a-SiAlOxNy (Si:Al = 52:48, O:N = 50:50)
functional: r2SCAN+rVV10
remark: a learned potential made the glass
density: 3.035 g/cm³
Young's modulus: 196 GPa
mean coordination of the cations: 4.21
mean bond length: 1.779 Å
formation energy: -2.08 eV/atom

amorphous B₁₃Fe₃₂Nb₅Ni₅₀ alloy
functional: DFT (r2SCAN)
remark: a learned potential made the glass
density: 8.163 g/cm³
mean coordination: 12.2
mean bond length: 2.487 Å
formation energy: -0.0197 eV/atom

amorphous W59B26N15
functional: DFT (r2SCAN)
remark: a learned potential made the glass
density: 15.37 g/cm³
mean coordination: 10.3
mean bond length: 2.567 Å
formation energy: 0.0443 eV/atom

a-SiBMgOxNy (Si:B:Mg = 72:22:6, O:N = 64:36)
functional: r2SCAN+rVV10
remark: a learned potential made the glass
density: 2.589 g/cm³
Young's modulus: 121 GPa
mean coordination of the cations: 3.84
mean bond length: 1.662 Å
formation energy: -2.14 eV/atom

amorphous Zn52Ge30Ga12Al6 oxide
functional: r2SCAN+rVV10
remark: a learned potential made the glass
density: 4.953 g/cm³
Young's modulus: 87.4 GPa
mean coordination of the cations: 4.40
mean bond length: 1.906 Å
formation energy: -1.80 eV/atom

a-Sb₀.₅Te₀.₃Si₀.₂
functional: r2SCAN+rVV10
remark: a learned potential made the glass
density: 5.452 g/cm³
Young's modulus: 30.2 GPa
mean coordination: 3.00
mean bond length: 2.748 Å
formation energy: 0.0919 eV/atom

a-B₀.₅₇Li₀.₃₅Al₀.₀₈O₁.₁₅
functional: r2SCAN+rVV10
remark: a learned potential made the glass
density: 2.127 g/cm³
Young's modulus: 56.7 GPa
mean coordination of the cations: 3.56
mean bond length: 1.673 Å
formation energy: -2.57 eV/atom

a-B₄₀Mo₆Ti₉W₄₅
functional: DFT (r2SCAN)
remark: a learned potential made the glass
density: 13.33 g/cm³
mean coordination: 11.4
mean bond length: 2.586 Å
formation energy: -0.0947 eV/atom

a-Si₀.₅₁B₀.₂₇Na₀.₂₂O₁.₅₃₅
functional: r2SCAN+rVV10
remark: a learned potential made the glass
density: 2.239 g/cm³
Young's modulus: 51.9 GPa
mean coordination of the cations: 4.03
mean bond length: 1.800 Å
formation energy: -2.75 eV/atom

a-Zn₀.₇₄Ge₀.₂In₀.₀₆O₁.₂₃
functional: r2SCAN+rVV10
remark: a learned potential made the glass
density: 5.328 g/cm³
Young's modulus: 85.9 GPa
mean coordination of the cations: 4.26
mean bond length: 1.953 Å
formation energy: -1.63 eV/atom

a-Al₀.₅₄Mg₀.₃₆Si₀.₁O₁.₃₇
functional: a learned potential
density: 2.818 g/cm³
number density: 83.72 atoms/nm³
mean coordination of the cations: 4.431

a-Ge₂₁Se₅₉.₂Te₁₉.₈
functional: a learned potential
density: 4.336 g/cm³
number density: 29.93 atoms/nm³
mean coordination: 2.44

a-La₀.₅Pb₀.₃₉Hf₀.₁₁O₁.₃₆
functional: r2SCAN+rVV10
remark: a learned potential made the glass
density: 7.408 g/cm³
Young's modulus: 58.5 GPa
mean coordination of the cations: 5.28
mean bond length: 2.369 Å
formation energy: -2.85 eV/atom

a-Se₀.₆Te₀.₃Ge₀.₁
functional: r2SCAN+rVV10
remark: a learned potential made the glass
density: 4.777 g/cm³
Young's modulus: 15.9 GPa
mean coordination: 2.29
mean bond length: 2.507 Å
formation energy: 0.0104 eV/atom

a-HfAlSiOxNy (Hf:Al:Si = 66:19:15, O:N = 50:50)
functional: r2SCAN+rVV10
remark: a learned potential made the glass
density: 8.002 g/cm³
Young's modulus: 162 GPa
mean coordination of the cations: 5.33
mean bond length: 2.046 Å
formation energy: -2.49 eV/atom

a-SiAlBOxNy (Si:Al:B = 88:7:5, O:N = 37:63)
functional: r2SCAN+rVV10
remark: a learned potential made the glass
density: 2.836 g/cm³
Young's modulus: 182 GPa
mean coordination of the cations: 3.96
mean bond length: 1.705 Å
formation energy: -1.67 eV/atom

a-Si₀.₉₄Sr₀.₀₆O₁.₉₄
functional: r2SCAN+rVV10
remark: a learned potential made the glass
density: 2.385 g/cm³
Young's modulus: 66.8 GPa
mean coordination of the cations: 4.14
mean bond length: 1.712 Å
formation energy: -2.98 eV/atom

amorphous B₃₂Co₁₇Fe₅₁ alloy
functional: DFT (r2SCAN)
remark: a learned potential made the glass
density: 7.323 g/cm³
mean coordination: 11.9
mean bond length: 2.384 Å
formation energy: -0.0360 eV/atom

amorphous Zr51Y20Au19Cu10
functional: DFT (r2SCAN)
remark: a learned potential made the glass
density: 7.913 g/cm³
mean coordination: 12.1
mean bond length: 3.173 Å
formation energy: -0.225 eV/atom

a-SiAlZrOxNy (Si:Al:Zr = 68:19:13, O:N = 40:60)
functional: r2SCAN+rVV10
remark: a learned potential made the glass
density: 3.262 g/cm³
Young's modulus: 170 GPa
mean coordination of the cations: 4.27
mean bond length: 1.813 Å
formation energy: -1.89 eV/atom

a-Ge₂₀Se₃₅Te₄₅
functional: r2SCAN+rVV10
remark: a learned potential made the glass
density: 4.938 g/cm³
Young's modulus: 17.6 GPa
mean coordination: 2.47
mean bond length: 2.555 Å
formation energy: -0.0429 eV/atom

amorphous Hf-Nb-La-Si-O (cation ratio Hf:Nb:La:Si = 42:35:18:5)
functional: r2SCAN+rVV10
remark: a learned potential made the glass
density: 6.599 g/cm³
Young's modulus: 98.5 GPa
mean coordination of the cations: 6.14
mean bond length: 2.130 Å
formation energy: -3.38 eV/atom

amorphous Co68B22P10
functional: DFT (r2SCAN)
remark: a learned potential made the glass
density: 7.850 g/cm³
mean coordination: 11.6
mean bond length: 2.370 Å
formation energy: -0.0716 eV/atom

a-AlSiOxNy (Al:Si = 70:30, O:N = 75:25)
functional: r2SCAN+rVV10
remark: a learned potential made the glass
density: 2.990 g/cm³
Young's modulus: 157 GPa
mean coordination of the cations: 4.32
mean bond length: 1.786 Å
formation energy: -2.60 eV/atom